Simulation summary

YbH4P2 (I41/amd) was studied in MACE-MPA-0 (machine-learned potential), where its cell volume per atom equals 15.0 Å³/atom.
ordered Sn₀.₁₂₅Ge₀.₁₂₅Si₀.₇₅ (No. 82) (-1.2% biaxial strain in the (100) plane) was studied in HSE06, where its cell volume per atom equals 21.6 Å³/atom.
Within OFR2, InFeSc₂ (No. 123) is found to have a cell volume per atom of 18.2 Å³/atom.
Within MACE-MPA-0 (machine-learned potential), Al₃Cu₃Ni (No. 160) is found to have a cell volume per atom of 13.3 Å³/atom.